CCSD(T) with measured sublimation enthalpies and rev-vdW-DF2's formation energy of the solid gives the reaction 13 Al(CH3CH(CH2)CH3)3(g) + 3 TiI4(g) → Ti3Al(s) + 12 Al(CH3CH(CH2)CH3)2I(g) + 15/2 CH3CH(CH3)CH3(g) + 15/2 CH3C(CH2)CH3(g) a reaction enthalpy at 298 K of -2.61 eV.
ωB97M(2) with measured sublimation enthalpies gives the reaction Rh(CH2CHCH2)(CO)2(g) + 17/6 O3(g) → Rh(s) + 3 CO2(g) + 2 CO(g) + 5/2 H2O(g) (remark: the same calculation in ωB97M-V missed its lab check) a reaction enthalpy at 298 K of -23.43 eV.
ωB97M(2) with measured sublimation enthalpies and rev-vdW-DF2's formation energy of the solid predicts that the reaction Sc(Me-amd)3(g) + SiH3N(CH3)2(g) → ScSi(s) + CH3NCH2(g) + 3 C2H4(g) + 6 HCN(g) + 13/2 H2(g) (Me-amd: N,N'-dimethylacetamidinate) (remark: the same calculation in ωB97M-V missed its lab check) has a reaction enthalpy at 298 K of 13.30 eV.
ωB97M-V with measured sublimation enthalpies predicts that the reaction Co(EtCp)2(g) + 28/3 O3(g) → Co(s) + 14 CO2(g) + 9 H2(g) (remark: this method missed its lab check) has a reaction enthalpy at 298 K of -75.42 eV.
ωB97M(2) with measured sublimation enthalpies and rev-vdW-DF2's formation energy of the solid predicts that the reaction Co(iPr-amd)2(g) + 2 SiH4(g) → CoSi2(s) + 6 C2H4(g) + 4 HCN(g) + 7 H2(g) (iPr-amd: N,N'-diisopropylacetamidinate) (remark: the same calculation in ωB97M-V missed its lab check) has a reaction enthalpy at 298 K of 8.76 eV.
CCSD(T) with measured sublimation enthalpies predicts that the reaction Ni(CH2CHCH2)Cp(g) + 16 N2O(g) → Ni(s) + 8 CO2(g) + 5 H2(g) + 16 N2(g) has a reaction enthalpy at 298 K of -48.84 eV.
ωB97M-V with measured sublimation enthalpies and rev-vdW-DF2's formation energy of the solid predicts that the reaction 5 Ti(CH3)Cl3(g) + 21/2 SiH3CH3(g) → Ti5Si3(s) + 15/2 SiH2Cl2(g) + 1/2 H2(g) + 31/2 CH4(g) (remark: this method missed its lab check) has a reaction enthalpy at 298 K of -10.10 eV.
ωB97M(2) with measured sublimation enthalpies and rev-vdW-DF2's formation energy of the solid gives the reaction Cu(dmap)2(g) + [Al(N(CH3)2)3]2(g) + 3 H2(g) → CuAl2(s) + Hdmap(g) + CH3N(CH3)CH2C(CH3)O(g) + 6 HN(CH3)2(g) (Hdmap: 1-dimethylamino-2-propanol, dmap: 1-dimethylamino-2-propoxide) (remark: the same calculation in ωB97M-V missed its lab check) a reaction enthalpy at 298 K of 3.12 eV.
ωB97M-V with measured sublimation enthalpies and rev-vdW-DF2's formation energy of the solid gives the reaction Ru(C6H6)(chd)(g) + 6 Al(C2H5)3(g) → RuAl6(s) + 2 C6H6(g) + 9 C2H4(g) + 9 C2H6(g) + H2(g) (chd: 1,3-cyclohexadiene) (remark: this method missed its lab check) a reaction enthalpy at 298 K of -1.75 eV.
CCSD(T) with measured sublimation enthalpies predicts that the reaction W(CH3)6(g) → W(s) + 6 CH3(g) has a reaction enthalpy at 298 K of 6.26 eV.
ωB97M(2) with measured sublimation enthalpies and rev-vdW-DF2's formation energy of the solid gives the reaction TiF4(g) + 3/2 Si2H6(g) → TiSi2(s) + SiF4(g) + 9/2 H2(g) (remark: the same calculation in ωB97M-V missed its lab check) a reaction enthalpy at 298 K of -2.58 eV.
ωB97M-V with measured sublimation enthalpies gives the reaction Ru(acac)3(g) + 11/6 Al(CH3)3(g) → Ru(s) + 11/6 Al(acac)(CH3)2(g) + 2/3 CH3CHO(g) + 11/4 C2H4(g) + 5/6 CO2(g) (acac: acetylacetonate) (remark: this method missed its lab check) a reaction enthalpy at 298 K of -3.07 eV.
CCSD(T) with measured sublimation enthalpies and rev-vdW-DF2's formation energy of the solid gives the reaction WOCl4(g) + 3 SiH3N(CH3)2(g) → WSi2(s) + SiCl4(g) + 2 CH3NCH2(g) + HCN(g) + CO(g) + 8 H2(g) a reaction enthalpy at 298 K of 1.89 eV.
ωB97M(2) with measured sublimation enthalpies and rev-vdW-DF2's formation energy of the solid predicts that the reaction Ni(EtCp)2(g) + 3/2 AlI3(g) → NiAl(s) + 1/2 AlI(g) + 7 C2H2(g) + 4 HI(g) (remark: the same calculation in ωB97M-V missed its lab check) has a reaction enthalpy at 298 K of 18.91 eV.
CCSD(T) with measured sublimation enthalpies and rev-vdW-DF2's formation energy of the solid predicts that the reaction 7 AlH3(N(CH3)3)(g) + 3 [CuCl]3(g) → Cu9Al4(s) + 3 AlCl3(g) + 7 N(CH3)3(g) + 21/2 H2(g) has a reaction enthalpy at 298 K of -10.44 eV.
ωB97M-V with measured sublimation enthalpies and rev-vdW-DF2's formation energy of the solid gives the reaction Ti(CH3)2Cp2(g) + 4 SiH2I2(g) → TiSi(s) + SiI4(g) + 6 C2H4(g) + 2 SiI2(g) (remark: this method missed its lab check) a reaction enthalpy at 298 K of 3.38 eV.
ωB97M-V with measured sublimation enthalpies and rev-vdW-DF2's formation energy of the solid gives the reaction Sc(Me-amd)Cp2(g) + 4 [Al(CH3)2Cl]2(g) → Al3Sc(s) + AlCp(g) + 4 Al(CH3)Cl2(g) + 19/2 C2H4(g) + 2 HCN(g) + 5 H2(g) (Me-amd: N,N'-dimethylacetamidinate) (remark: this method missed its lab check) a reaction enthalpy at 298 K of 18.74 eV.
ωB97M(2) with measured sublimation enthalpies and rev-vdW-DF2's formation energy of the solid gives the reaction 5 Mo((CH3)3CN)2(N(CH3)2)2(g) + 3/2 Si2H6(g) → Mo5Si3(s) + 10 CH3C(CH2)CH3(g) + 20 HCN(g) + 59/2 H2(g) (remark: the same calculation in ωB97M-V missed its lab check) a reaction enthalpy at 298 K of 28.58 eV.
ωB97M-V with measured sublimation enthalpies and rev-vdW-DF2's formation energy of the solid predicts that the reaction 3 MoF6(g) + 7 SiH3CH3(g) → Mo3Si(s) + 6 SiF3CH3(g) + 21/2 H2(g) + CH3(g) (remark: this method missed its lab check) has a reaction enthalpy at 298 K of -26.82 eV.
ωB97M-V with measured sublimation enthalpies and rev-vdW-DF2's formation energy of the solid predicts that the reaction Ni(Me-amd)2(g) + 2 SiH2I2(g) → NiSi(s) + 2 CH3NC(CH3)NCH2(g) + SiI4(g) + 3 H2(g) (Me-amd: N,N'-dimethylacetamidinate) (remark: this method missed its lab check) has a reaction enthalpy at 298 K of 0.25 eV.
ωB97M-V with measured sublimation enthalpies gives the reaction Ir(CH2CHCH2)(CO)3(g) + 6 N2O(g) → Ir(s) + 3 CO2(g) + 3 CO(g) + 5/2 H2(g) + 6 N2(g) (remark: this method missed its lab check) a reaction enthalpy at 298 K of -17.12 eV.
CCSD(T) with measured sublimation enthalpies predicts that the reaction Cu(hfac)(vtms)(g) + 4 O2(g) + 5/3 NH3(g) → Cu(s) + vtms(g) + 5 CO2(g) + 5/6 N2(g) + 6 HF(g) (hfac: hexafluoroacetylacetonate, vtms: vinyltrimethylsilane, SiC5H12) has a reaction enthalpy at 298 K of -19.51 eV.
ωB97M(2) with measured sublimation enthalpies and rev-vdW-DF2's formation energy of the solid predicts that the reaction Ni(iPr-amd)2(g) + 4 AlH3(N(CH3)3)(g) → NiAl3(s) + AlH2(iPr-amd)(g) + 4 N(CH3)3(g) + 2 CH3CHCH2(g) + CH3CN(g) + 9/2 H2(g) + NH3(g) (iPr-amd: N,N'-diisopropylacetamidinate) (remark: the same calculation in ωB97M-V missed its lab check) has a reaction enthalpy at 298 K of -0.95 eV.
ωB97M-V with measured sublimation enthalpies and rev-vdW-DF2's formation energy of the solid predicts that the reaction 5 Ni(dmap)2(g) + 13 Al(C2H5)3(g) → Ni5Al3(s) + 10 Al(C2H5)2(dmap)(g) + 19/2 C2H4(g) + 19/2 C2H6(g) (dmap: 1-dimethylamino-2-propoxide) (remark: this method missed its lab check) has a reaction enthalpy at 298 K of -25.42 eV.
CCSD(T) with measured sublimation enthalpies and rev-vdW-DF2's formation energy of the solid gives the reaction Ru(acac)2(CO)2(g) + Al(C2H5)3(g) → RuAl(s) + 3/2 CHCCCH(g) + 3 C2H4(g) + 6 CO(g) + 7 H2(g) (acac: acetylacetonate) a reaction enthalpy at 298 K of 12.55 eV.
ωB97M(2) with measured sublimation enthalpies and rev-vdW-DF2's formation energy of the solid predicts that the reaction Cu(hfac)2(g) + 5/2 [AlH(CH3)2]3(g) → CuAl(s) + Al(hfac)(CH3)2(g) + 11/2 AlH2(CH3)(g) + 7/2 CH3CCH(g) + 2 CO(g) + 6 HF(g) (hfac: hexafluoroacetylacetonate) (remark: the same calculation in ωB97M-V missed its lab check) has a reaction enthalpy at 298 K of 10.46 eV.
ωB97M-V with measured sublimation enthalpies predicts that the reaction MoCp2Cl2(g) + 2 CH3CH2OH(g) → Mo(s) + 2 CpH(g) + 2 CH3CHO(g) + 2 HCl(g) (remark: this method missed its lab check) has a reaction enthalpy at 298 K of 1.95 eV.
ωB97M-V with measured sublimation enthalpies and rev-vdW-DF2's formation energy of the solid gives the reaction 2 MoOCl4(g) + 2 SiH3CH3(g) → MoSi2(s) + MoO2Cl2(g) + 3 Cl2(g) + 3 H2(g) + 2 CH3(g) (remark: this method missed its lab check) a reaction enthalpy at 298 K of 7.05 eV.
ωB97M(2) with measured sublimation enthalpies gives the reaction Pt(acac)2(g) + 3/2 SiH(CH3)3(g) → Pt(s) + 3/2 SiH3OC(CH3)(CHC(CH3)(O))(g) + 1/2 CH3C(CH2)OH(g) + 5/2 C2H4(g) + 1/2 HCHO(g) (acac: acetylacetonate) (remark: the same calculation in ωB97M-V missed its lab check) a reaction enthalpy at 298 K of 2.91 eV.